Simulation summary

t-HfO2 (101) slab in vacuum (P42/nmc, 5 cation layers), Miller indices referred to a 3.6 × 3.6 × 5.2 Å cell, 1 HCl adsorbed per 45 Å² surface cell on each side
functional: r2SCAN on r2SCAN+rVV10 geometries
remark: not checked against measurements
γ_surf (mean of both faces, relative to the crystal and free HCl at 0 K): 0.58 J/m2
energy with respect to the bulk monoclinic (P21/c) phase and isolated HCl at 0 K: 309.0 meV per cation
bulk energy of the parent phase with respect to monoclinic P21/c bulk: 147.5 meV per cation
total-energy change on adsorption per HCl added to the pristine slab (negative if stabilizing): -2.056 eV

substrate-free ZrO2 film 6 cation layers thick, cut parallel to the (001) plane of the non-polar Pbcn crystal, Miller indices referred to a 5.0 × 5.6 × 5.2 Å cell, 1 H2O adsorbed per 28 Å² surface cell on each side
functional: one-shot HSE06 on r2SCAN+rVV10 orbitals and geometries
remark: the same calculation in r2SCAN+rVV10 missed its lab check; the Pbcn crystal isn't quite a minimum; it may have no barrier to the lower form; only metastable
γ_surf (mean of both faces, relative to the crystal and free H2O at 0 K): 0.80 J/m2

t-Hf0.5Zr0.5O2 (110) slab in vacuum (P42/nmc, 6 cation layers), orientation referred to a 3.6 Å × 3.6 Å × 5.2 Å cell, cation planes alternately Hf and Zr, peroxide formed by adding 1 O per 26 Å² to each face
functional: LDA on r2SCAN+rVV10 geometries
remark: not checked against measurements; it may have no barrier to the lower form; only metastable
γ_surf (mean of both faces, relative to the crystal and free O2 at 0 K): 1.83 J/m2
energy with respect to the bulk monoclinic (P21/c) phase and isolated O2 at 0 K: 584.6 meV per cation
energy of the peroxide-bearing film minus that of the bare film and the O2 consumed, per added O: -0.583 eV
absolute vacuum-level difference between the two surfaces: 0.07 eV